We ran DFT (r2SCAN) on Mn4WTa5 [P4/mmm, No. 123] (at 6 GPa) and found that its (V − V0)/V0 is -2.261 %.
We ran DFT (r2SCAN) on RuCoIr6 [P4/mmm] (at 2.5 GPa) and found that its (V − V0)/V0 is -0.683 %.
We ran DFT (r2SCAN) on Ca2IrZnC [P4/mmm] (at 10 GPa) and found that its (V − V0)/V0 is -10.66 %.
When Ti3TaSi4C8 [R3m, No. 160] (at 4 GPa) is calculated with DFT (r2SCAN), the (V − V0)/V0 is -1.960 %.
When CdI2-type SiS2 [P-3m1, No. 164] (at 4 GPa) is calculated with HSE06+D3, the (V − V0)/V0 is -9.768 %.
When BaAlBO3F2 [P63/m] (at 8 GPa) is calculated with hybrid DFT (HSE06), the (V − V0)/V0 is -8.691 %.
When C6H18Cr2N12 [R-3, No. 148] (at 4 GPa) is calculated with r2SCAN+rVV10, the (V − V0)/V0 is -13.26 %.
When Sc6TeO12 [R-3, No. 148] (at 8 GPa) is calculated with hybrid DFT (HSE06), the (V − V0)/V0 is -4.029 %.
When C2H6O6 [P2_1/c, No. 14] (at 6 GPa) is calculated with HSE06+D3, the (V − V0)/V0 is -15.33 %.
We ran DFT-PBEsol on Co2CrGe [P4/mmm, No. 123] (at 4 GPa) and found that its (V − V0)/V0 is -1.689 %.
When Hg7Se6Te [R3m, No. 160] (at 0.5 GPa) is calculated with DFT (r2SCAN), the (V − V0)/V0 is -1.009 %.
We ran DFT-PBEsol on NiCo7Ir2 [P3m1, No. 156] (at 5 GPa) and found that its (V − V0)/V0 is -1.908 %.
We ran DFT (r2SCAN) on CuMgSTe [P4/mmm, No. 123] (at 1.5 GPa) and found that its (V − V0)/V0 is -2.066 %.
We ran DFT (r2SCAN) on Ru3CoSc4C8 [I-42m, No. 121] (at 3 GPa) and found that its (V − V0)/V0 is -1.393 %.
We ran DFT (r2SCAN) on Y5Ge3 [P63/mcm] (at 3 GPa) and found that its (V − V0)/V0 is -3.682 %.
When PbSi5Ge6 [P3m1, No. 156] (at 1 GPa) is calculated with DFT (r2SCAN), the (V − V0)/V0 is -1.319 %.